Crystal; Symmetry; Case; Theory; Result
4H-SiC; P63mc; Pd on the Si site, 4H polytype, charge +1, spin 1/2, on the hexagonal site of Si, about C3v symmetry; hybrid DFT (HSE06); "combined contribution of all carbon atoms to the net spin magnetisation 0.64 electrons; combined contribution of all palladium atoms to the net spin magnetisation 0.26 electrons; combined contribution of all silicon atoms to the net spin magnetisation 0.10 electrons"
cubic diamond (C); -; Hf on a lattice site, charge +1, spin 1/2, about Cs symmetry; hybrid DFT (HSE06); "combined contribution of all carbon atoms to the net spin magnetisation 0.87 electrons; combined contribution of all hafnium atoms to the net spin magnetisation 0.13 electrons"